{"formula": "adsorbed SnBr4 on alpha-cristobalite SiO2(101), 4.9 single SiOH/nm²", "case": "coverage 0.61 per nm², intact", "xc": "r2SCAN+rVV10", "remark": "this method missed its lab check", "ΔE_ads (negative means binding) [eV]": -0.60}
{"formula": "atomic O adsorbed on hydroxylated α-Al2O3(0001), with 15.3 bridging OH per nm²", "case": "coverage 0.73 per nm²", "xc": "ωB97M-V//r2SCAN+rVV10", "remark": "not checked against measurements", "ΔE_ads (negative means binding) [eV]": -1.08, "Ead referenced to 0.5 O2 [eV]": 1.60}
{"formula": "NH3 on unterminated Si(111)-(2×2) adatom/rest-atom surface", "case": "coverage 0.65 per nm², intact", "xc": "HSE06-D3//r2SCAN+rVV10", "remark": "the same calculation in r2SCAN+rVV10 missed its lab check", "ΔE_ads (negative means binding) [eV]": -0.97}